Computed values

SnInMg in I4mm was studied in DFT (r2SCAN), where its permittivity at 633 nm (ε1) equals -39 and its permittivity at 633 nm (ε2) equals 21. In7Pt2Ca in I4/mmm was studied in DFT (r2SCAN), where its permittivity at 633 nm (ε1) equals -14 and its permittivity at 633 nm (ε2) equals 22. Within r2SCAN+rVV10, AuBa2Te3 in Cmcm is found to have a permittivity at 633 nm (ε1) of 5.7 and a permittivity at 633 nm (ε2) of 1.4. Within DFT (r2SCAN), Mo4W4V3 in C2/m is found to have a permittivity at 633 nm (ε1) of -1.1 and a permittivity at 633 nm (ε2) of 26. PtMg2La in Cmcm was studied in DFT (r2SCAN), where its permittivity at 633 nm (ε1) equals -4.4 and its permittivity at 633 nm (ε2) equals 23. Mg2ZnAl in Cm was studied in DFT (r2SCAN), where its permittivity at 633 nm (ε1) equals -36 and its permittivity at 633 nm (ε2) equals 19. Within DFT (r2SCAN), AuPd3 in Imm2 is found to have a permittivity at 633 nm (ε1) of -9.2 and a permittivity at 633 nm (ε2) of 19. Within DFT (r2SCAN), ordered BaIn1.5Ga0.5 in Cm is found to have a permittivity at 633 nm (ε1) of 3.5 and a permittivity at 633 nm (ε2) of 31. Mn2Te3 in P63/mcm was studied in DFT (r2SCAN), where its permittivity at 633 nm (ε1) equals -1.0 and its permittivity at 633 nm (ε2) equals 8.7. Within DFT (r2SCAN), Pd2Y3La in Pmc2_1 is found to have a permittivity at 633 nm (ε1) of -5.0 and a permittivity at 633 nm (ε2) of 17. ordered LaPd2Sb1.5P0.5 in P-4m2 was studied in DFT (r2SCAN), where its permittivity at 633 nm (ε1) equals 3.0 and its permittivity at 633 nm (ε2) equals 16. Rh4PtGa in Cmmm was studied in DFT (r2SCAN), where its permittivity at 633 nm (ε1) equals -20 and its permittivity at 633 nm (ε2) equals 29.